Calculated properties

RbAgZrS3 (space group P21/m) by DFT (r2SCAN) → net magnetic moment μ 0.00 μ_B/atom
BaPo (space group Fm-3m) by r²SCAN+rVV10 → net magnetic moment μ 0.00 μ_B/atom
K3SbS4 (space group I-43m, cubic) by DFT (r2SCAN) → net magnetic moment μ 0.00 μ_B/atom
KMg3Ga8 (space group P3m1, trigonal) by DFT (r2SCAN) → net magnetic moment μ 0.00 μ_B/atom
Sr2LaGaO5 (space group Ima2, orthorhombic) by hybrid DFT (HSE06) → net magnetic moment μ 0.00 μ_B/atom
half-Heusler LiMgSb (space group F-43m, cubic) by hybrid DFT (HSE06) → net magnetic moment μ 0.00 μ_B/atom
Bi3InTe4 (space group Pm, monoclinic) by r²SCAN+rVV10 → net magnetic moment μ 0.00 μ_B/atom
Ba2AgScO4 (space group P4/mmm) by r²SCAN+rVV10 → net magnetic moment μ 0.00 μ_B/atom